Formula & Symmetry & Theory & Result \\
\hline
ScAl6GaN8 & P3m1 & r²SCAN & length of lattice vector a 3.157 Å; lattice parameter c 20.39 Å; mass density 3.666 g/cm3; average nearest-neighbor distance 1.906 Å; minimum first-shell distance around Sc 2.000 Å; largest Sc–ligand distance in the first coordination shell 2.158 Å \\
PtIrCu2Al6 & P3m1, no. 156 & MACE-MPA-0 (machine-learned potential) & cell volume per atom 15.5 Å^3/atom \\